crystal & method & Si-H bond distance to the departing ligand in the reactant complex [Å] & total bond order to the leaving ligand (Wiberg-Mayer analysis) & relaxed force constant of the dissociating bond [N/m] & q$_{Bader}$(leaving ligand) in the reactant [e] & electronic dissociation energy with fragments kept at their geometries in the reactant [kJ/mol] \\
\hline
gas-phase reaction SiH3(NiPr2) → SiH2(NiPr2) + H & PBE0-D3(BJ) & 1.496 & 0.89 & 265 & -0.69 & 369 \\